Simulation summary

Q: What does PBEsol give for Au₃In in P-6m2?
A: The ρ_calc is 16.09 g/cm3, the average distance from each atom to its closest neighbor is 2.878 Å, the a-axis lattice constant is 3.024 Å, the cell length c is 9.195 Å and the minimum distance from Au to any other atom is 2.869 Å.

Q: What does PBE give for LiInO2 in P-6m2 (at 4 GPa)?
A: The ρ_calc is 5.181 g/cm3, the average distance from each atom to its closest neighbor is 2.099 Å and the mean bond length between the Li site and its 4 nearest neighbours is 2.112 Å.

Task: estimate the PBEsol result for LuYAl2O6 in R32 (+1.5% biaxial strain in the (10-10) plane) (remark: doubtful: the cells may differ in a second way, such as a distortion that only some of them made, so their differences needn't come from the stated change).
Answer: ρ_calc 6.776 g/cm3, average distance from each atom to its closest neighbor 1.951 Å, shortest Al–neighbor distance in the first coordination shell 1.868 Å, maximum distance from Al to its first-shell neighbors 1.923 Å and strain component in the direction normal to (10-10) -1.190 %

Task: estimate the PBE result for CaAl₂ZrO₆ in R32.
Answer: ρ_calc 4.603 g/cm3, average distance from each atom to its closest neighbor 1.953 Å, a-axis lattice constant 5.258 Å, cell length c 12.71 Å and mean bond length between the Ca site and its 3 nearest neighbours 2.246 Å

Task: estimate the PBE result for Hg2CrO4 in I4/mmm.
Answer: ρ_calc 9.379 g/cm3, average distance from each atom to its closest neighbor 2.076 Å, a-axis lattice constant 3.566 Å, cell length c 14.40 Å and avg. 1NN shell distance (Hg site) 2.544 Å

Q: What does r2SCAN give for HfGeO₄ in R-3m?
A: The ρ_calc is 8.848 g/cm3, the average distance from each atom to its closest neighbor is 2.100 Å, the a-axis lattice constant is 3.431 Å, the cell length c is 17.40 Å and the mean bond length between the Ge site and its 8 nearest neighbours is 2.091 Å.

Q: What does PBE give for SbGaN₂ in P3m1?
A: The ρ_calc is 5.353 g/cm3, the average distance from each atom to its closest neighbor is 2.033 Å, the a-axis lattice constant is 3.264 Å, the cell length c is 7.380 Å and the mean bond length between the Sb site and its 4 nearest neighbours is 2.441 Å.

Q: What does PBEsol give for Zn₅HgSTe₅ in Cm?
A: The ρ_calc is 6.055 g/cm3, the average distance from each atom to its closest neighbor is 2.554 Å, the a-axis lattice constant is 15.88 Å, the cell length b is 4.252 Å, the cell length c is 10.11 Å and the lattice angle β of the conventional cell is 105.8 degrees.